DFT results

Task: estimate the HISS result for a (110) slab of W₄Cr₅ (#139) (slab thickness = 12.6 Å) (remark: doubtful: it includes the strain energy of another functional's geometry).
Answer: surface energy 3.88 J/m²

Task: estimate the r2SCAN+SOC result for a (101̄0) slab of NbV₂ (#194) (slab thickness = 13.1 Å).
Answer: work function 4.03 eV

Task: estimate the r2SCAN result for Sr2RhGa6 (P-3m1).
Answer: density of states within about 0.2 eV of the Fermi level 0.420 states/eV per atom

Q: What does HSE06 give for a Mn_Fe center in ZrFe₄Au (#216) (site fraction 1/16)?
A: The density of states within about 0.4 eV of the Fermi level is 0.486 states/eV per atom, the spin polarisation near the Fermi level is -21.66 %, the net spin moment of the cell is 43.27 μB and the largest spin moment on one atom is 3.932 μB.

Q: What does HSE06 give for a (100) slab of ScIn₄N₅ (thickness ≈ 7 Å, indexed as {310} in the underlying cubic cell, Y substituted for the outermost In)?
A: The ionization potential is 3.76 eV.

Task: estimate the r2SCAN result for Se substituting for S in 3R β-CuCNS (R3m) (1 in 8).
Answer: lattice constant a 3.817 Å, lattice constant c 16.42 Å, mean distance from the doped site to its nearest neighbour 1.813 Å and change in volume per atom 1.812 %

Task: estimate the HSE06 result for the (11-20) surface of Hf2NiCu3Ga2 (P3m1) (8.2 Å film).
Answer: calculated band gap 0.00 eV

Q: What does HSE12 give for a Hg_Ga center in L12 Fe₃Ga (12.5% Hg doping) (remark: doubtful: the cells may be in different spin or electronic states, so their differences needn't come from the stated change)?
A: The density of states within about 0.4 eV of the Fermi level is 0.356 states/eV per atom, the spin polarisation near the Fermi level is -33.38 %, the net spin moment of the cell is 70.81 μB and the largest spin moment on one atom is 3.187 μB.

Task: estimate the HSE06 result for InAl₄As₂Sb₃ (#8).
Answer: formation energy -0.37 eV per atom

Task: estimate the rSCAN result for a neutral Ta_Fe center in Ta₃Fe (#223) (supercell of 32 atoms, under iron-rich conditions) (remark: doubtful: it includes the strain energy of another functional's geometry).
Answer: formation energy 0.38 eV

Task: estimate the HSE06 result for a (110) slab of Mg₅Pd₄Ni (#123) (slab thickness = 8.5 Å).
Answer: calculated band gap 0.00 eV

Task: estimate the r2SCAN result for Hf₃Nb₃SnSi (#148).
Answer: density of states within about 0.4 eV of the Fermi level 0.897 states/eV per atom and energy of mixing from Hf3Nb3Si2 and Hf3Nb3Sn2 in the R-3 structure 18.25 meV/atom